DFT results

Rb2UCl5F in Cm by r²SCAN+U -> unsigned on-site spin magnetic moment (U, w/ SOC) 1.51 Bohr magnetons, net spin magnetisation including spin-orbit coupling 1.89 μB per formula unit
TlCuAsO4 in C2/c by r²SCAN -> unsigned on-site spin magnetic moment (Cu, w/ SOC) 0.64 Bohr magnetons
YbPSe4 in P-1 by r²SCAN+rVV10 -> unsigned on-site spin magnetic moment (Yb, w/ SOC) 0.52 Bohr magnetons
Na2UTe3 in C2/m by r²SCAN+rVV10 -> unsigned on-site spin magnetic moment (U, w/ SOC) 2.07 Bohr magnetons, net spin magnetisation including spin-orbit coupling 1.92 μB per formula unit
PbRuF5 in C2/c by r²SCAN -> unsigned on-site spin magnetic moment (Ru, w/ SOC) 0.64 Bohr magnetons
RbAuPuS3 in Cmcm by r²SCAN+rVV10 -> unsigned on-site spin magnetic moment (Pu, w/ SOC) 3.92 Bohr magnetons
Tl2Cu(SeO3)2 in C2/m by r²SCAN+rVV10 -> unsigned on-site spin magnetic moment (Cu, w/ SOC) 0.63 Bohr magnetons
MnZnSn4 in I4/mcm by r²SCAN -> unsigned on-site spin magnetic moment (Mn, w/ SOC) 3.63 Bohr magnetons